HSE06 on r2SCAN geometries run on amorphous ternary oxide containing indium and zinc in a mole ratio of 1 to 5, Zn atom (bonded to 4 O; to 5 O without the defect; 2.42 Å from the defect) at interstitial H (charge -1; as a hydroxyl; nearest metals Zn at 2.4 Å, Zn at 2.5 Å, Zn at 2.7 Å, Zn at 2.8 Å and In at 2.8 Å) (remark: such values missed their lab check; a learned potential made the glass; it may ionize in a larger cell; metals trap two of the electrons, and in HSE06 such forms are almost never as stable as charge +1; includes a lasting rearrangement of the glass) finished: electric quadrupole interaction constant C_Q(⁶⁷Zn) = 20.0 MHz
DFT-r2SCAN run on amorphous ternary oxide containing indium and zinc in a mole ratio of 1 to 3, Zn atom (bonded to 4 O; 3.45 Å from the defect) at an O vacancy holding one H (charge +1; as H on metal; the missing O was bonded to 4 Zn; nearest metals Zn at 1.9 Å, Zn at 2.0 Å, Zn at 2.1 Å, Zn at 2.7 Å and Zn at 3.4 Å) (remark: such values missed their lab check; a learned potential made the glass) finished: electric quadrupole interaction constant C_Q(⁶⁷Zn) = 19.1 MHz, ηQ = 0.82